## β-TiCl3
rev-vdW-DF2 results
ρ: 2.71 g/cc
signed distance to the hull of all other phases (positive above): -62 meV atom⁻¹
DOS at the Fermi level: 0.66 per eV per atom
experimental value: TiCl3 (hexagonal): density 2.64 g/cm³ (298 K)

## Ba4BeO3Te2 (P63/mmc)
r²SCAN with independent particles and HSE06's gap results
ion-clamped dielectric constant within the independent-particle approximation (IPA): 4.44
Abbe number: 10.9
spread in the absorption edge across light polarizations: 0.04 eV
photovoltaic efficiency limit for an absorber thickness of 500 nm: 1.9 %
abs. coeff. (589 nm): 0.00 per μm

## Ce4N4Te3 (Amm2)
r²SCAN results
net magnetization: 0.00 μB per atom

## K2Ti2O5 (C2/m)
r²SCAN+rVV10 results
V/N: 15.3 Å3/atom

## Zn(SeCN)2 (I-4)
r²SCAN+rVV10 results
lowest Γ-point optical vibrational wavenumber: 62 cm^-1
highest Γ-point phonon frequency including LO–TO splitting: 2219 cm^-1

## strontium chlorapatite (Sr5(PO4)3Cl)
r²SCAN+rVV10 results
net magnetization: 0.00 μB per atom

## KYGe4 (P-3m1)
GGA-PBEsol results
electrical resistivity at 300 K: 46.7 μΩ·cm

## Pd5InSi (P4/mmm)
r²SCAN results
ρ: 10.23 g/cc
cohesive energy Ec: 4.55 eV/atom
DOS at the Fermi level: 0.269 per eV per atom